According to DFT-r2SCAN, RhIrPt2 (R3m) has an ε$_2$^inter(3 eV) of 14 and an ε$_2$^inter(5 eV) of 4.3.

At the DFT-r2SCAN level, orthorhombic La-Ni-Ga compound LaNi$_3$Ga (Imma, orthorhombic) shows an ε$_2$^inter(0.5 eV) of 87, an ε$_2$^inter(0.75 eV) of 56, an ε$_2$^inter(1 eV) of 43, an ε$_2$^inter(1.25 eV) of 39, an ε$_2$^inter(1.5 eV) of 33 and an ε$_2$^inter(2 eV) of 19.

At the r²SCAN+rVV10 level, monoclinic nickel tin selenide (NiSnSe$_4$) (C2/m, monoclinic) shows a −Re(ε)/Im(ε) at a wavelength of 633 nm of 0.13, an opaque-surface solar absorptance α$_{sol}$ of 52 %, a T$_{vis}$ of a 10 nm film of 40 %, a hyperbolic spectral bandwidth Δ(ħω) of 0.00 eV and an interband ε$_2$ averaged over 800–2500 nm of 21.

According to r²SCAN+rVV10, C7H14ClNO6 (P-1) has a m$_e$* of 26.00 m₀.